Computed values

LAK on r²SCAN geometries run on β-Ga2O3 (C2/m) with S on 5.56% of the O sites (3.2×10²¹ cm⁻³), periodic array of neutral dopants, site beside 3 Ga (1 of them tetrahedral), at the undoped r2SCAN lattice, no spin-orbit coupling (remark: not checked against measurements; the valence band edge is ill-defined) finished: computed mean energy of the second-lowest impurity band in the gap (above the valence band edge) = 0.55 eV, computed bottom of the second-lowest impurity band in the gap (above the valence band edge) = 0.42 eV, computed top of the second-lowest impurity band in the gap (above the valence band edge) = 0.68 eV, filling of the second-lowest impurity band in the gap = 100 %, share on S of the second-lowest impurity band in the gap = 35 %, share on S's neighbors of the second-lowest impurity band in the gap = 7 %
PBEsol at r²SCAN's lattice run on 4H-silicon carbide, Cl_C-N_i, 4H polytype, charge 0, Cs symmetry, local vibrational mode: the only one found about its light atoms finished: harmonic vibrational wavenumber = 1132 cm^-1
ωB97M-V//ωB97X-D3(BJ) run on gas-phase dissociative ionization e⁻ + SnMe3(OiPr) → SnMe2(OiPr) + CH3⁺ + 2 e⁻ (remark: not checked against measurements) finished: thermochemical threshold at 0 K = 12.67 eV
DFT-r2SCAN run on In-Ga-Zn oxide (amorphous, 1:3:6 metal atomic ratio), O atom (neighbours Zn at 1.93 Å (which has 4 O), Zn at 1.97 Å (4 O), Zn at 1.98 Å (3 O), Zn at 2.01 Å (3 O); 1.94 Å from the defect) at an O vacancy holding one H (charge -1; as H on metal; the missing O was bonded to 1 Ga and 3 Zn; nearest metals Zn at 1.4 Å, Zn at 1.4 Å, Zn at 1.6 Å, Zn at 3.4 Å and Zn at 3.4 Å) (remark: not checked against measurements; a learned potential made the glass; metals trap two of the electrons, and in HSE06 such forms are almost never as stable as charge +1; without the cell's charged background, about 0.2 eV higher per unit of positive charge; with the core hole its sign may differ) finished: initial-state contribution to the O 1s binding energy shift from the average over O atoms in the defect-free film = -0.80 eV, ΔEB(O 1s, initial state) with respect to the same site in the defect-free cell = -0.90 eV
ωB97M-V//r²SCAN+rVV10 run on amorphous AlF3, reaction Al* + F* + H2(g) → AlH* + HF(g) at a top Al atom (originally bonded to 5 F), 1.39 nm² cell (remark: not checked against measurements; one site of one small amorphous model) finished: reaction energy of the ligand's uptake = 1.69 eV
DFT-r2SCAN run on diamond cubic silicon, S_Si-Cl_i, spin state with total moment 0 μB for defect charge +1 and 1 μB for defect charge 0 (remark: it has rearranged away from the named sites; one vibration describes it poorly; other motions may carry the capture; from an extrapolated curve; such barriers missed their lab check, and real ones can be far lower) finished: Marcus barrier for hole capture in charge state 0 = 0.10 eV
RPBE//rev-vdW-DF2 run on the reaction Ru(cymene)* + O* → Ru(cyclo[C(C(CH3)2)CHCHC(CH3)CHCH])* + OH* on Ru(0001), cymene: p-cymene (remark: this method puts whole depositions too far uphill) finished: reaction energy with each species adsorbed separately = 1.37 eV
LAK on r²SCAN geometries run on B-doped β-Ga2O3 (C2/m, 8.33% of Ga sites substituted, 3.2×10²¹ cm⁻³), ordered neutral dopants, site CN = 4 (O neighbors), undoped-host lattice (r2SCAN), w/o SOC (remark: not checked against measurements) finished: free-carrier-to-dopant ratio n_free/N_dop (carriers in host bands) = 0.00
ωB97M-V//r²SCAN+rVV10 run on AlMe2Cl adsorbed on hydroxylated rutile SnO2(110), with 4.7 terminal OH and 4.7 bridging OH per nm², non-dissociative adsorption, θ = 0.78 nm⁻² (remark: not checked against measurements; depends on the slab's thickness; counts from the monomer, though the vapour can be largely dimers; at best metastable, as a reacted form is lower in r2SCAN+rVV10; a bond of the surface opens) finished: adsorption energy (negative if bound) = -1.87 eV
DFT-HSE06 run on tetragonal (P42/nmc) ZrO2 with Mn on 9.38% of the cation sites and compensating vacancies on 4.69% of the O sites, stress-free, one quasi-random Zr29Mn3O61 cell (remark: not checked against measurements; an electronic state is unsure) finished: computed Eg (counting any defect levels) = 3.90 eV
r²SCAN+rVV10 run on hydrogen-terminated GaN(000-1) surface, reaction Mg(C5H5)2(g) + H* → MgC5H5* + C5H6(g) (exchange with a surface group; the molecule's C atom bonds to the surface group's H atom, and the rest of the molecule stays on the surface) at a surface N atom, 0.75 ML H coverage, 1.05 nm² surface cell (remark: not checked against measurements; includes a rearrangement after desorption) finished: energy of desorption of the gaseous product = -0.29 eV
transition-state theory on optB88-vdW//r²SCAN+rVV10 run on methylated amorphous SiO2 (a model of SiOCH), with 2.8 Si-CH3 and 1.4 OH per nm², benzenethiol adsorbed, 1.45 nm² cell, gas at 10 Pa (remark: not checked against measurements; one patch of a glass that a learned potential made; the slab may have a lower form) finished: log₁₀ of the equilibrium fractional surface coverage of the undissociated molecule at 250 °C, reactions excluded = -3.9
HSE06 on r²SCAN geometries run on amorphous InGaZnO4 (a-InGaZnO4), O atom (bonded to 2 In and 1 Ga; 3.25 Å from the defect) at an O vacancy (charge 0; the missing O was bonded to 2 In, 1 Ga and 1 Zn; nearest metals Ga at 1.4 Å, In at 2.0 Å, Zn at 2.5 Å, In at 2.7 Å and Zn at 3.2 Å) (remark: such values missed their lab check; a learned potential made the glass) finished: C_Q(¹⁷O) = 6.12 MHz
HISS + one-dimensional multiphonon theory with HSE06 coupling run on zincblende gallium(III) phosphide, O_P-Zn_Ga, spin state with total moment 1 μB for defect charge -1 and 0 μB for defect charge -2 (remark: one charge is never the lowest (negative U); the pair isn't bound at some charges; one vibration describes it poorly; depends on where the coupling is taken; such values missed their lab check badly, and real capture can be far faster) finished: direct nonradiative multiphonon electron capture cross section at T = 300 K, initial charge state -1 = 4.4e-17 cm²
PBE0-D4//rev-vdW-DF2 run on solid Hf(C8H13O3)2(OiPr)2 (C8H13O3 has SMILES CC([O-])=CC(=O)OC(C)(C)C), molecular crystal in the C2/c structure, primitive cell of 2 formula units (remark: the same calculation in rev-vdW-DF2 missed its lab check on differences between like compounds; melting and decomposition are ignored; this method overstates metal-organics' vapor pressures, on average over tenfold; a very soft mode may overstate the entropy and pressure) finished: log₁₀[p_vap(25 °C)/Pa] = -0.6, log₁₀[p_vap(100 °C)/Pa] = 3.4, log₁₀[p_vap(150 °C)/Pa] = 5.3, log₁₀[p_vap(200 °C)/Pa] = 6.8, T_sub at a vapor pressure of 1 Torr = 345 K
r²SCAN+rVV10 run on wurtzite CoO(0001) with 5.7 bridging OH per nm² (a model of native cobalt oxide), 1.40 nm² supercell finished: HOMO level of the slab relative to vacuum = -4.19 eV, conduction band minimum of the slab relative to vacuum = -3.25 eV
RPBE ΔSCF on r²SCAN+rVV10 geometries run on Mo(110), with half a layer of O in threefold hollows (2×1), C atom (bonded to 2 H and 2 C) of intact adsorbed EtCOOH, coverage 0.89 per nm² (remark: not checked against measurements) finished: core-level C 1s binding-energy shift (relative to C bonded to 2 H and 2 C in gaseous EtCOOH, after adding the adsorbate-free surface's work function) = -0.63 eV
r²SCAN-D4//ωB97X-D3(BJ) run on the gas-phase dissociation ZrH3(SH) → ZrH3 + SH (remark: not checked against measurements) finished: bond strength (BDE, 0 K) = 4.01 eV
DFT-r2SCAN run on V_O with added F near the a-Al2O3/a-InGaZn4O7 interface, 1.9 Å into the a-Al2O3 from interface 1 (remark: one site in one model; a lower structure may be missing; not checked against measurements) finished: energy released on binding a free F atom, with the Fermi level at the valence-band maximum of amorphous InGaZn4O7 = 3.78 eV, energy released on binding a free F atom, with the Fermi level at mid-gap of amorphous InGaZn4O7 = 4.44 eV, binding energy of F relative to a free F atom (positive if bound), Fermi level at the CBM of amorphous InGaZn4O7 = 5.10 eV
DFT-HSE06 run on HfO2 (space group Pca21), interstitial O, charge -1, spin 1/2, about C1 symmetry, nucleus: O with 1 O at 2.00 Å and 3 Hf at 2.06 to 2.32 Å, part of the defect, 2.0 Å from the atom with the most spin (remark: this charge is never the stable one; the electron may be partly the host's own) finished: oxygen-17 hyperfine interaction tensor eigenvalue closest to zero = -25.2 MHz, intermediate-magnitude principal value of the ¹⁷O hyperfine tensor = -25.7 MHz, ¹⁷O HFC principal value Aii (greatest in magnitude) = -208 MHz, core correction A1c to the ¹⁷O Fermi-contact hyperfine coupling = 51.9 MHz
optB88-vdW//rev-vdW-DF2 run on reaction CNH* → NH* + C* on Si-terminated ZrSi2(021) (axes c < a < b) (remark: not checked against measurements) finished: reaction energy with each species adsorbed separately = -1.52 eV
r²SCAN+rVV10 run on freestanding Hf0.5Zr0.5O2 membrane with (101) faces and 8 cation layers, derived from the polar oIII polymorph (Pca2_1), polar axis along c, alternating Hf and Zr planes, 1 NH2⁻ adsorbed on the positive surface and 1 H⁺ on the negative surface per 37 Å² cell (remark: not checked against measurements) finished: bulk-referenced out-of-plane strain between cation planes 7 and 8 (labeled from the face with positive bound polarization charge) = -10.3 %
transition-state theory on rev-vdW-DF2//r²SCAN+rVV10 run on bare (110) face of tungsten, reaction AlMe2(OiPr) → AlMe(OiPr)* + Me* (AlMe2(OiPr) = isopropoxodimethylaluminium), 10 Pa gas pressure, 1.13 nm² cell (remark: this method missed its lab check on sticking probabilities; an unconfirmed saddle; the product can fall back, so it assumes a further step that takes 1 s; with estimated vibrations) finished: log10(r_net / s⁻¹) per site at 150 °C, competing reactions neglected = 4.3, log10(r_net / s⁻¹) per site at 250 °C, competing reactions neglected = 3.9, log10(r_net / s⁻¹) per site at 350 °C, competing reactions neglected = 3.4, log10(r_net / s⁻¹) per site at 450 °C, competing reactions neglected = 3.0
DFT-r2SCAN run on amorphous Ga2O3 (a-Ga2O3), O atom (bonded to 3 Ga; 3.30 Å from the defect) at an O vacancy (charge +2; the missing O was bonded to 3 Ga; nearest metals Ga at 1.9 Å, Ga at 2.0 Å, Ga at 2.1 Å, Ga at 2.7 Å and Ga at 2.9 Å) (remark: such values missed their lab check; a learned potential made the glass) finished: C_Q(¹⁷O) = 6.09 MHz, η (EFG) = 0.04
DFT-HSE06 run on single Na adatom on a freestanding 1T-SnS2 monolayer (remark: a carrier spreads over the cell; such sites, shapes and spins missed their lab check) finished: M_tot (spin only, q = 0) = 1 μ_B, nearest-neighbour Na–S distance in charge state 0 = 2.80 Å, Na height above the top atomic layer in charge state 0 = 1.87 Å, net atomic charge of Na from Bader analysis, charge state 0 = 0.90 e
r²SCAN+rVV10 run on AlMe3 adsorbed on bare tetragonal SrTiO3(001), TiO2-ended, non-dissociative adsorption, θ = 0.83 nm⁻² (remark: the real surface's reconstruction is left out; at best metastable, as a reacted form is lower in r2SCAN+rVV10) finished: shortest interfacial C-Ti bond, adsorbate C to substrate Ti = 2.39 Å, shortest interfacial Al-O bond, adsorbate Al to substrate O = 1.80 Å, largest change in Al-C bond length on adsorption = 0.134 Å
HISS run on a-In-Ga-Zn-O (In:Ga:Zn = 2:1:2) containing an H_i defect, EF at the CBM, referenced to ½H2 (remark: a learned potential made the glass; not checked against measurements) finished: standard deviation of the formation energy over sites, charge state +1 = 0.27 eV, standard deviation σ of the site-resolved formation energies at charge -1 (hydridic H only at charge -1) = 0.35 eV
HISS run on a C dangling bond (backed by three Si) near the interface of Al2O3 on 4H-SiC(0001), 1.0 Å into the 4H-SiC from interface 2, the C face, (000-1), of 4H-SiC against Al2O3 (remark: one site in one model; shallow levels aren't counted) finished: most stable defect charge state at the valence-band edge of 4H-SiC = 0.00 e, thermodynamically stable charge state with the Fermi level at the 4H-SiC CBM = -1 e
transition-state theory on r²SCAN+rVV10 run on amorphous Si2N2O substrate exposing 1.7 NH2, 3.4 OH and 3.4 NH sites per square nanometer, reaction N-H* + SiHCl3 → N-SiHCl2* + HCl, 10 Pa gas pressure, 1.18 nm² cell (remark: this method missed its lab check on sticking probabilities; includes a surface proton's move; its edge-sharing tetrahedra may be unusually reactive; one patch of a glass that a learned potential made; the slab has a lower form; with estimated vibrations) finished: log10(ν / s⁻¹) of the reaction out of the adsorbed state at 250 °C = 13.6, log10 of the forward rate constant from the adsorbed state (s⁻¹) at 250 °C = 8.6
binary-encounter-Bethe (BEB) theory on Hartree-Fock orbitals with an ωB97M-V threshold run on gaseous AlCl(NH2)2, name: diamidochloroaluminium (remark: not checked against measurements) finished: total electron-impact ionization cross section Q_ion(10 eV) = 0.0272 Å², total electron-impact ionization cross section Q_ion(12 eV) = 0.342 Å², total electron-impact ionization cross section Q_ion(15 eV) = 1.54 Å², total electron-impact ionization cross section Q_ion(20 eV) = 3.99 Å², total electron-impact ionization cross section Q_ion(30 eV) = 7.42 Å², total electron-impact ionization cross section Q_ion(50 eV) = 10.2 Å²
RPBE on rescaled r²SCAN geometries run on nickel monoaluminide (space group Pm-3m, #221), unsupported (100) film with a thickness of 1.29 nm, made, 9 atomic layers, Al-terminated on both sides, ordered N adlayer of 6.1 atoms/nm² on the top surface, T = 300 K, transport along [010] (remark: not checked against measurements) finished: ballistic conductance per unit width = 13.7 G₀/nm, ballistic conductance per unit area = 0.812 ×10¹⁵ S/m², ratio of ballistic conductance per cross-sectional area to that of the bulk = 0.841, σ/σ_bulk in the constant relaxation time approximation with τ = τ_bulk = 0.706, ballistic conductance relative to the clean film along the same crystal direction = 0.850
r²SCAN on r²SCAN+rVV10 geometries run on bare TiN (100) substrate, C atom (bonded to H, O and C, and to Ti of the surface) of intact adsorbed butanal, areal coverage of 0.86 per square nanometer finished: initial-state Bader charge of C (no core hole) = 0.20 e, Bader charge on C in the core-hole state, including the charge of the hole = -0.57 e, adsorbate Bader electron gain in the core-hole state (overstates charge transfer) = 0.60